DFT results

| Crystal | Space group | System | Method | Remark | ¹⁷⁷Hf Fermi contact hyperfine interaction [MHz] | ¹⁷⁷Hf anisotropic hyperfine parameter b (A∥ = a + 2b) [MHz] |
|---|---|---|---|---|---|---|
| monoclinic HfO2 | P21/c | Al on Hf's site next to interstitial Cu, charge -1, spin 1/2, about C1 symmetry, nucleus: Hf with 7 O at 2.04 to 2.27 Å, 4.53 Å from the atom with the most spin | DFT-HSE06 | hardly checked against measurements for such a metal; this charge is never the stable one; the orbital term is left out, and may be large; the isotropic part lacks core polarization | 35.5 | 0.97 |